First-principles data

1. NbSiAs [P4/nmm, tetragonal]: PET-OMat, on slabs that it relaxed and DFT didn't mean surface energy of the equilibrium shape, from slabs that a learned potential alone relaxed 1.26 J/m², share of the equilibrium shape on its main form of face, from slabs that a learned potential alone relaxed 41 %, flatness of the equilibrium shape, from slabs that a learned potential alone relaxed 1.92, elongation of the equilibrium shape, from slabs that a learned potential alone relaxed 1, sphericity of the equilibrium shape, from slabs that a learned potential alone relaxed 0.87
2. NpOSe [P4/nmm], face: (0 0 1): PET-OMat, on slabs that it relaxed and DFT didn't mean surface energy of the equilibrium shape, from slabs that a learned potential alone relaxed 0.38 J/m², share of the equilibrium shape on its main form of face, from slabs that a learned potential alone relaxed 67 %, flatness of the equilibrium shape, from slabs that a learned potential alone relaxed 4.06, elongation of the equilibrium shape, from slabs that a learned potential alone relaxed 1, sphericity of the equilibrium shape, from slabs that a learned potential alone relaxed 0.67, share of the equilibrium shape on {001}, from slabs that a learned potential alone relaxed 67 %
3. Y2CdO4 [Fd-3m, cubic]: PET-OMat, on slabs that it relaxed and DFT didn't mean surface energy of the equilibrium shape, from slabs that a learned potential alone relaxed 1.02 J/m², share of the equilibrium shape on its main form of face, from slabs that a learned potential alone relaxed 43 %, flatness of the equilibrium shape, from slabs that a learned potential alone relaxed 1, elongation of the equilibrium shape, from slabs that a learned potential alone relaxed 1, sphericity of the equilibrium shape, from slabs that a learned potential alone relaxed 0.95
4. U2O2TeS [P4mm, tetragonal]: PET-OMat, on slabs that it relaxed and DFT didn't mean surface energy of the equilibrium shape, from slabs that a learned potential alone relaxed 0.28 J/m², share of the equilibrium shape on its main form of face, from slabs that a learned potential alone relaxed 76 %, flatness of the equilibrium shape, from slabs that a learned potential alone relaxed 6, elongation of the equilibrium shape, from slabs that a learned potential alone relaxed 1, sphericity of the equilibrium shape, from slabs that a learned potential alone relaxed 0.57
5. scheelite-type YVO4 [I41/a]: PET-OMat, on slabs that it relaxed and DFT didn't mean surface energy of the equilibrium shape, from slabs that a learned potential alone relaxed 0.77 J/m², share of the equilibrium shape on its main form of face, from slabs that a learned potential alone relaxed 33 %, flatness of the equilibrium shape, from slabs that a learned potential alone relaxed 1.32, elongation of the equilibrium shape, from slabs that a learned potential alone relaxed 1, sphericity of the equilibrium shape, from slabs that a learned potential alone relaxed 0.94
6. KGdO2 [R-3m, rhombohedral]: PET-OMat, on slabs that it relaxed and DFT didn't mean surface energy of the equilibrium shape, from slabs that a learned potential alone relaxed 0.48 J/m², share of the equilibrium shape on its main form of face, from slabs that a learned potential alone relaxed 91 %, flatness of the equilibrium shape, from slabs that a learned potential alone relaxed 1.07, elongation of the equilibrium shape, from slabs that a learned potential alone relaxed 1, sphericity of the equilibrium shape, from slabs that a learned potential alone relaxed 0.83
7. Lu2Co2I [P-6m2, hexagonal], face: (0 0 1): PET-OMat, on slabs that it relaxed and DFT didn't mean surface energy of the equilibrium shape, from slabs that a learned potential alone relaxed 0.30 J/m², share of the equilibrium shape on its main form of face, from slabs that a learned potential alone relaxed 78 %, flatness of the equilibrium shape, from slabs that a learned potential alone relaxed 8.06, elongation of the equilibrium shape, from slabs that a learned potential alone relaxed 1, sphericity of the equilibrium shape, from slabs that a learned potential alone relaxed 0.50, share of the equilibrium shape on {001}, from slabs that a learned potential alone relaxed 78 %
8. ZrZn [Pm-3m]: PET-OMat, on slabs that it relaxed and DFT didn't mean surface energy of the equilibrium shape, from slabs that a learned potential alone relaxed 1.55 J/m², share of the equilibrium shape on its main form of face, from slabs that a learned potential alone relaxed 36 %, flatness of the equilibrium shape, from slabs that a learned potential alone relaxed 1, elongation of the equilibrium shape, from slabs that a learned potential alone relaxed 1, sphericity of the equilibrium shape, from slabs that a learned potential alone relaxed 0.98
9. LaNbO4 [I4_1/a, tetragonal]: PET-OMat, on slabs that it relaxed and DFT didn't mean surface energy of the equilibrium shape, from slabs that a learned potential alone relaxed 0.76 J/m², share of the equilibrium shape on its main form of face, from slabs that a learned potential alone relaxed 36 %, flatness of the equilibrium shape, from slabs that a learned potential alone relaxed 1.29, elongation of the equilibrium shape, from slabs that a learned potential alone relaxed 1, sphericity of the equilibrium shape, from slabs that a learned potential alone relaxed 0.94
10. Ba2CaTeO6 [Fm-3m]: PET-OMat, on slabs that it relaxed and DFT didn't mean surface energy of the equilibrium shape, from slabs that a learned potential alone relaxed 1.00 J/m², share of the equilibrium shape on its main form of face, from slabs that a learned potential alone relaxed 34 %, flatness of the equilibrium shape, from slabs that a learned potential alone relaxed 1, elongation of the equilibrium shape, from slabs that a learned potential alone relaxed 1, sphericity of the equilibrium shape, from slabs that a learned potential alone relaxed 0.97
11. chalcopyrite CuAlS2 [I-42d]: PET-OMat, on slabs that it relaxed and DFT didn't mean surface energy of the equilibrium shape, from slabs that a learned potential alone relaxed 0.49 J/m², share of the equilibrium shape on its main form of face, from slabs that a learned potential alone relaxed 57 %, flatness of the equilibrium shape, from slabs that a learned potential alone relaxed 1, elongation of the equilibrium shape, from slabs that a learned potential alone relaxed 1.32, sphericity of the equilibrium shape, from slabs that a learned potential alone relaxed 0.91
12. tetragonal LaVO4: PET-OMat, on slabs that it relaxed and DFT didn't mean surface energy of the equilibrium shape, from slabs that a learned potential alone relaxed 0.52 J/m², share of the equilibrium shape on its main form of face, from slabs that a learned potential alone relaxed 68 %, flatness of the equilibrium shape, from slabs that a learned potential alone relaxed 1, elongation of the equilibrium shape, from slabs that a learned potential alone relaxed 1.85, sphericity of the equilibrium shape, from slabs that a learned potential alone relaxed 0.83
13. Hf2Tl2B [P-3m1, trigonal], face: (0 0 1): PET-OMat, on slabs that it relaxed and DFT didn't mean surface energy of the equilibrium shape, from slabs that a learned potential alone relaxed 0.87 J/m², share of the equilibrium shape on its main form of face, from slabs that a learned potential alone relaxed 41 %, flatness of the equilibrium shape, from slabs that a learned potential alone relaxed 1.97, elongation of the equilibrium shape, from slabs that a learned potential alone relaxed 1, sphericity of the equilibrium shape, from slabs that a learned potential alone relaxed 0.84, share of the equilibrium shape on {001}, from slabs that a learned potential alone relaxed 41 %
14. SrCeN2 [R-3m, rhombohedral]: PET-OMat, on slabs that it relaxed and DFT didn't mean surface energy of the equilibrium shape, from slabs that a learned potential alone relaxed 0.57 J/m², share of the equilibrium shape on its main form of face, from slabs that a learned potential alone relaxed 100 %, flatness of the equilibrium shape, from slabs that a learned potential alone relaxed 1, elongation of the equilibrium shape, from slabs that a learned potential alone relaxed 1.01, sphericity of the equilibrium shape, from slabs that a learned potential alone relaxed 0.81
15. Li2RhIr [P-3m1, trigonal], face: (0 0 1): PET-OMat, on slabs that it relaxed and DFT didn't mean surface energy of the equilibrium shape, from slabs that a learned potential alone relaxed 1.51 J/m², share of the equilibrium shape on its main form of face, from slabs that a learned potential alone relaxed 30 %, flatness of the equilibrium shape, from slabs that a learned potential alone relaxed 1.26, elongation of the equilibrium shape, from slabs that a learned potential alone relaxed 1, sphericity of the equilibrium shape, from slabs that a learned potential alone relaxed 0.93, share of the equilibrium shape on {001}, from slabs that a learned potential alone relaxed 26 %
16. RhF3 [R-3c]: PET-OMat, on slabs that it relaxed and DFT didn't mean surface energy of the equilibrium shape, from slabs that a learned potential alone relaxed 0.83 J/m², share of the equilibrium shape on its main form of face, from slabs that a learned potential alone relaxed 78 %, flatness of the equilibrium shape, from slabs that a learned potential alone relaxed 1, elongation of the equilibrium shape, from slabs that a learned potential alone relaxed 1.11, sphericity of the equilibrium shape, from slabs that a learned potential alone relaxed 0.87
17. TlInF6 [R-3]: PET-OMat, on slabs that it relaxed and DFT didn't mean surface energy of the equilibrium shape, from slabs that a learned potential alone relaxed 0.50 J/m², share of the equilibrium shape on its main form of face, from slabs that a learned potential alone relaxed 27 %, flatness of the equilibrium shape, from slabs that a learned potential alone relaxed 1.11, elongation of the equilibrium shape, from slabs that a learned potential alone relaxed 1, sphericity of the equilibrium shape, from slabs that a learned potential alone relaxed 0.94
18. NbVIn2C [R3m]: PET-OMat, on slabs that it relaxed and DFT didn't mean surface energy of the equilibrium shape, from slabs that a learned potential alone relaxed 0.96 J/m², share of the equilibrium shape on its main form of face, from slabs that a learned potential alone relaxed 56 %, flatness of the equilibrium shape, from slabs that a learned potential alone relaxed 1.69, elongation of the equilibrium shape, from slabs that a learned potential alone relaxed 1, sphericity of the equilibrium shape, from slabs that a learned potential alone relaxed 0.81
19. CsGdO2 [R3m, rhombohedral]: PET-OMat, on slabs that it relaxed and DFT didn't mean surface energy of the equilibrium shape, from slabs that a learned potential alone relaxed 0.16 J/m², share of the equilibrium shape on its main form of face, from slabs that a learned potential alone relaxed 64 %, flatness of the equilibrium shape, from slabs that a learned potential alone relaxed 3.97, elongation of the equilibrium shape, from slabs that a learned potential alone relaxed 1, sphericity of the equilibrium shape, from slabs that a learned potential alone relaxed 0.66